AlIn3N2As2 in No. 6 by PET-OMat-S (machine-learned potential) → volume 19.7 Å³ per atom